DFT results

When an O atom (bonded to 3 In at 2.05 to 2.12 Å) in amorphous indium gallium oxide with an atomic In:Ga ratio of 1:1 (defect-free, melt-quenched sample 5) is calculated with LAK on r2SCAN geometries (remark: such values missed their lab check; a learned potential made the glass), the NQCC C_Q for ¹⁷O is 4.20 MHz.
When the fragmentation of surface-bound SiI3OCH3 into CH3O and SiI3 adsorbates on ZrSi2(021) (Si as the terminating layer, unit cell edges c < a < b) is calculated with rev-vdW-DF2 (remark: not checked against measurements), the surface reaction energy ΔE, each adsorbate in its own cell is -1.45 eV.